Computed values

formula & symmetry & method & remark & HSE06 mean altermagnetic band splitting [eV] \\
\hline
Fe$_{2}$MgBr$_{6}$ & Pnnm & a test of r²SCAN+U+rVV10's magnetic order (no splitting calculated) & - & 0.000 \\
Na3TiCl6 & P21/c & a test of r²SCAN+U+rVV10's magnetic order (no splitting calculated) & - & 0.000 \\
orthoferrite SmFeO3 & Pnma & a study of an altermagnet's splitting in HSE06 (with r²SCAN+U's k-mesh correction) & from a coarse k-mesh & 0.010 \\
KCu3O4 & P4/mmm & a study of an altermagnet's splitting in HSE06 (with r²SCAN's k-mesh correction) & from a coarse k-mesh & 0.091 \\
MnFe$_{2}$GaO$_{8}$H$_{4}$ & P2$_{1}$ & a study of an altermagnet's splitting in HSE06 (with r²SCAN's k-mesh correction) & from a coarse k-mesh & 0.087 \\
NiOsO$_{4}$H & Pc & a test of r²SCAN+U's magnetic order (no splitting calculated) & - & 0.000 \\
NiLiO$_{2}$ & P2$_{1}$/c & a test of r²SCAN+U's magnetic order (no splitting calculated) & - & 0.000 \\
BaNi2(AsO4)2 & R-3 & a test of r²SCAN+U's magnetic order (no splitting calculated) & - & 0.000 \\
Mn3Fe2O2F8 & P42/mnm & a test of r²SCAN+U's magnetic order (no splitting calculated) & - & 0.000 \\
VClF2 & C2/c & a test of r²SCAN+U's magnetic order (no splitting calculated) & - & 0.000 \\
alpha-AgF$_{2}$ & - & a study of an altermagnet's splitting in HSE06 (with r²SCAN's k-mesh correction) & - & 0.033 \\
Mn$_{2}$SbO$_{6}$ & P4$_{2}$/mnm & a test of r²SCAN+U's magnetic order (no splitting calculated) & - & 0.000 \\